Simulation summary

Calculations on the (Si_{Ga}–Zn_{Ga}) defect complex in monoclinic Ga₂O₃ with r2SCAN yield a (0/1+) charge transition level above the VBM of 0.08 eV.